Q: What does scalar-relativistic r²SCAN give for an isolated pair of neutral K and Hf atoms (lowest electronic state found, positive if the Hf end is positive)?
A: The dipole moment (2.2 Å apart) is -5.26 D, the dipole moment (2.4 Å apart) is -5.92 D, the dipole moment (2.6 Å apart) is -6.29 D, the dipole moment (2.8 Å apart) is -6.59 D and the dipole moment (3 Å apart) is -6.93 D.

Task: estimate the ωB97M-V without VV10//ωB97X-D3(BJ) result for gaseous InMe3(C2H4) (name: (ethylene)trimethylindium).
Answer: dipole moment 1.74 D

Task: estimate the rev-vdW-DF2 result for gaseous W(C11H14)(CO)3 (C11H14 has SMILES CC1Cc2ccccc2C1C) (from the crystal with space group P212121, 4 formula units per primitive cell, hypothetical packing copied from the Cr analogue).
Answer: dipole moment 7.24 D and mean W-C bond length 2.229 Å

Q: What does PBE0-D3(BJ) give for gaseous BiMe2(OSiMe3)?
A: The dipole moment is 1.99 D, the HOMO energy is -6.77 eV, the calculated HOMO-LUMO gap is 6.00 eV, the zero-point energy is 488.8 kJ/mol, the standard entropy at 298 K is 526 J/(mol K) and the harmonic wavenumber of the strongest infrared band is 951 cm-1.

Q: What does ωB97M-V without VV10//ωB97X-D3(BJ) give for gaseous ZnMe(tBu) (name: (tert-butyl)(methyl)zinc)?
A: The dipole moment is 0.14 D.

Task: estimate the ωB97M-V without VV10//ωB97X-D3(BJ) result for gaseous GaH(AsH3) (name: (arsine)hydridogallium).
Answer: dipole moment 1.69 D

Q: What does ωB97M-V without VV10//ωB97X-D3(BJ) give for gaseous InMeBr (name: bromo(methyl)indium)?
A: The dipole moment is 3.30 D.

Task: estimate the rev-vdW-DF2 result for gaseous Zr(C7H14NO)4 (C7H14NO has SMILES CC(C)N=C([O-])C(C)C) (from the crystal with space group P-1, 4 formula units per primitive cell).
Answer: dipole moment 0.36 D, mean Zr-O bond length 2.224 Å and mean Zr-N bond length 2.296 Å